Simulation summary

| Compound | Case | Method | Remark | Critical defect concentration for a 10% drop in κL at room temperature [cm^-3] | Critical defect concentration for a 50% drop in κL at room temperature [cm^-3] |
|---|---|---|---|---|---|
| wurtzite AlN | substitutional iron on the aluminum site, isotropic average, -1 charge state, 4 unpaired spins, electron-phonon scattering not included | r2SCAN + T-matrix and Boltzmann transport | this method missed its lab check on dopants that give free carriers; the defect's scattering is probably a little low; leaves out scattering by the defect's spin or reorientation | 4e+18 | 7.2e+19 |